DFT results

Within r²SCAN, Sc3Co8In (P3m1) is found to have a Bader partial charge averaged over Sc sites of 1.49 e, a Bader partial charge averaged over Co sites of -0.57 e and a Bader partial charge averaged over In sites of 0.07 e.
Rb2PtH4 (P42/mnm) was studied in r²SCAN, where its Bader partial charge averaged over Rb sites equals 0.82 e, its Bader partial charge averaged over Pt sites equals -0.24 e and its Bader partial charge averaged over H sites equals -0.35 e.
C16H24Br4N2Zn (P1, triclinic) was studied in r2SCAN+rVV10, where its Bader partial charge averaged over N sites equals -1.36 e, its Bader partial charge averaged over H sites equals 0.11 e, its Bader partial charge averaged over Zn sites equals 1.02 e, its Bader partial charge averaged over C sites equals 0.11 e and its Bader partial charge averaged over Br sites equals -0.65 e.
Within r2SCAN+rVV10, C2H2N4O3 (P2_1/c, monoclinic) is found to have a Bader partial charge averaged over C sites of 1.77 e, a Bader partial charge averaged over H sites of 0.56 e, a Bader partial charge averaged over O sites of -0.73 e and a Bader partial charge averaged over N sites of -0.62 e.
Within r²SCAN, AgVAsO6 (C2/c, monoclinic) is found to have a Bader partial charge averaged over Ag sites of 1.17 e, a Bader partial charge averaged over V sites of 2.36 e, a Bader partial charge averaged over As sites of 2.89 e and a Bader partial charge averaged over O sites of -1.07 e.
Within r²SCAN, Pd4Cu4Au (I4/mmm, tetragonal) is found to have a Bader partial charge averaged over Pd sites of -0.15 e, a Bader partial charge averaged over Cu sites of 0.22 e and a Bader partial charge averaged over Au sites of -0.26 e.
Within r²SCAN, Mg2IrPt (P4/mmm) is found to have a Bader partial charge averaged over Mg sites of 1.62 e, a Bader partial charge averaged over Ir sites of -1.72 e and a Bader partial charge averaged over Pt sites of -1.53 e.
Within r²SCAN, VWMo6 (P4/mmm, tetragonal) is found to have a Bader partial charge averaged over V sites of 0.75 e, a Bader partial charge averaged over W sites of -0.19 e and a Bader partial charge averaged over Mo sites of -0.09 e.
Within r2SCAN+rVV10, Cs4Cr2S5 (P-1, triclinic) is found to have a Bader partial charge averaged over Cs sites of 0.79 e, a Bader partial charge averaged over Cr sites of 1.28 e and a Bader partial charge averaged over S sites of -1.15 e.
Within r²SCAN, La3Ag2Al (P-3m1, trigonal) is found to have a Bader partial charge averaged over La sites of 1.24 e, a Bader partial charge averaged over Ag sites of -1.21 e and a Bader partial charge averaged over Al sites of -1.30 e.
Ti3Ni2Si3 (Cmcm, orthorhombic) was studied in r²SCAN, where its Bader partial charge averaged over Ti sites equals 1.34 e, its Bader partial charge averaged over Ni sites equals -0.93 e and its Bader partial charge averaged over Si sites equals -0.72 e.
TaTe3 (P2_1/m, monoclinic) was studied in r2SCAN+rVV10, where its Bader partial charge averaged over Ta sites equals 1.37 e and its Bader partial charge averaged over Te sites equals -0.46 e.
Ca9In3N2 (P-3m1, trigonal) was studied in r²SCAN, where its Bader partial charge averaged over Ca sites equals 1.29 e, its Bader partial charge averaged over In sites equals -2.33 e and its Bader partial charge averaged over N sites equals -2.06 e.
Within r²SCAN, YPdGa (Pnma) is found to have a Bader partial charge averaged over Y sites of 1.70 e, a Bader partial charge averaged over Pd sites of -1.39 e and a Bader partial charge averaged over Ga sites of -0.31 e.
Ti6IrGa (Pm-3, cubic) was studied in r²SCAN, where its Bader partial charge averaged over Ti sites equals 0.79 e, its Bader partial charge averaged over Ir sites equals -2.96 e and its Bader partial charge averaged over Ga sites equals -1.77 e.
Within r²SCAN, FePt5 (P-62m, hexagonal) is found to have a Bader partial charge averaged over Fe sites of 1.03 e and a Bader partial charge averaged over Pt sites of -0.21 e.